According to r²SCAN, TiW3 (Immm) has a DOS at the Fermi level of 0.74 per eV per atom.

At the r²SCAN level, LaCuH4 (P21/m) shows a DOS at the Fermi level of 0.045 per eV per atom.

At the r²SCAN level, YCo2Al3 (P6/mmm) shows a DOS at the Fermi level of 0.51 per eV per atom.

According to r²SCAN, Mo2RhB2 (Immm) has a DOS at the Fermi level of 0.40 per eV per atom.

According to r²SCAN, NiPdTe2 (P-1) has a DOS at the Fermi level of 0.47 per eV per atom.

According to r²SCAN, Sc4Ga2Al5 (P2/m) has a DOS at the Fermi level of 0.52 per eV per atom.

According to r²SCAN, Y3W2N6 (I4/mmm) has a DOS at the Fermi level of 0.21 per eV per atom.

According to r²SCAN, YMgZn (Pnma) has a DOS at the Fermi level of 0.47 per eV per atom.